Computed values

Compound	Space group	System	Method	Remark	Result	measured
Rb2TiBr4Cl2	I4/mmm	-	r2SCAN meta-GGA	doubtful	hole mass (harmonic mean over directions) 1.122 m_e	-
ordered Ba0.75Sr0.25O2	Imm2, no. 44	-	HSE06 hybrid DFT	-	bulk modulus 54 GPa	-
Rb2K2Sr3CaP4	Fmm2, no. 42	-	DFT (PBEsol)	without LO-TO splitting	top optical phonon 232 cm-1	-
LaZrCo2Ge2	P-3m1	-	SevenNet-0 (machine-learned potential)	-	elastic constant C44 33.52 GPa; Poisson's ratio (Hill average) 0.348; longitudinal speed of sound in a polycrystal 4.312 km/s; transverse speed of sound in a polycrystal 2.080 km/s; elastic Debye temperature 263.9 K	-
Cu3PS4 (copper thiophosphate)	Pmn2_1, no. 31	(010)-plane biaxial strain: -1%	r2SCAN meta-GGA	-	static permittivity 9.9	-
Hf2Zr2Co4ZnCd	C2, no. 5	-	PET-OMat-S (machine-learned potential)	-	volume 16.3 Å³/atom	-
TaNb2V2N5	P3m1, no. 156	-	BEEF-vdW	-	energy of formation -1.04 eV/atom	-
RbAgPbF6	P312, no. 149	fixed CsAgPbF6 cell	DFT (PBEsol)	-	lowest optical phonon at the zone centre (negative if imaginary) 42.22 cm⁻¹	-
GePdNi2Si2	P4mm, no. 99	fixed PtPdNi2Si2 cell	HSE06 hybrid DFT	-	density of states within about 0.2 eV of the Fermi level 0.302 states/eV per atom	-
ordered Mg0.25Zn0.75O	Pm, no. 6	-	DFT (PBEsol)	without LO-TO splitting	top optical phonon 543 cm-1	-
Ti3Ag	Pm-3n, no. 223	-3% (001) biaxial strain, out-of-plane dimension fixed	DFT (PBEsol)	-	density of states within about 0.2 eV of the Fermi level 1.119 states/eV per atom; energy relative to the unstrained cell 31.39 meV/atom; mean in-plane stress, positive in tension -11.16 GPa	-
ZrTiO4Br4	C2, no. 5	-	HSE06+D3(BJ)	-	computed band gap 3.26 eV	-
ordered Ba0.25Sr0.75Al2	P3m1, no. 156	-	HSE06 hybrid DFT	doubtful: it includes the strain energy of another functional's geometry	energy of formation -0.23 eV/atom	-
Ru2N	Pnnm	-	HSE06 hybrid DFT	-	volume 11.2 Å³/atom	-
Sr3Ca3PbS8	R-3m, no. 166	-	rev-vdW-DF2	doubtful: the gap is so narrow that the bands may be inverted	mean electron mass 0.18 m_e	-
rock-salt NaF	Fm-3m	-	HSE06+BSE	-	binding energy of the lowest direct exciton 1.909 eV; energy of the lowest bright exciton 6.723 eV; refractive index at 589 nm with excitons 1.415	exciton binding energy = 0.8 eV (tightly bound (Frenkel) exciton), refractive index = 1.327 (298 K)